Crystal & Symmetry & System & Method & Total spin population on the Hf atoms [electrons] & Total spin population on the In atoms [electrons] & Total spin population on the N atoms [electrons] & Total spin population on the O atoms [electrons] \\
\hline
monoclinic HfO$_2$ & P2$_1$/c, No. 14 & substitutional indium impurity at the hafnium site paired with a substitutional nitrogen impurity at the oxygen site, charge state +3, total spin 1/2, O site with CN = 3 (avg. O–Hf 2.08 Å), point group ≈ C1 & DD-PBE0 on HSE06 geometries & 0.02 & 0.00 & 0.65 & 0.33 \\